Computed values

Q: What does HSE06 give for orthorhombic ZnHf2O5 (Cmcm)?
A: The computed band-gap energy is 5.69 eV.

Q: What does r2SCAN give for Zn2Sc3In5Sn2O18 (P-1)?
A: The hydrogenic donor binding energy is 25.5 meV, the orbit radius of a donor electron in the hydrogenic model is 19.5 Å and the effective static dielectric constant seen by a point charge is 14.5.

Q: What does HSE06 give for Cs2WO4 (Pnma)?
A: The computed minimum direct band gap is 6.56 eV.

Task: estimate the PBEsol result for rhombohedral La3SnN (R-3m).
Answer: shear modulus μ 35 GPa and Young's modulus E 89 GPa